Sc$_4$AsS$_3$ in I4/mmm by DFT-r2SCAN => formation enthalpy -2.00 eV atom⁻¹
Rb$_2$ZrSCl$_4$ in P4/mmm by DFT-r2SCAN => formation enthalpy -2.15 eV atom⁻¹
Na$_2$MgPdH$_6$ in Fm$\bar{3}$m by DFT-PBEsol => formation enthalpy -0.20 eV atom⁻¹
RhAsS in Pmn21 by DFT-r2SCAN => formation enthalpy -0.71 eV atom⁻¹